{"formula": "ZrTiP2Cl2", "case": "sheet", "xc": "LDA", "remark": "doubtful", "near-Fermi-level density of states (DOS, window half-width ≈ 0.2 eV) [states/eV per atom]": 0.132}
{"formula": "NiAs-type CrSb", "measured": "ordered moment = 2.7 μB (hexagonal, for Cr, neutron diffraction)", "xc": "LDA", "near-Fermi-level density of states (DOS, window half-width ≈ 0.2 eV) [states/eV per atom]": 0.641, "⟨vF⟩ [10⁵ m/s]": 4.132, "spin polarization P close to the Fermi level [%]": 20.03, "highest spin magnetic moment among all atomic sites [μB]": 2.465}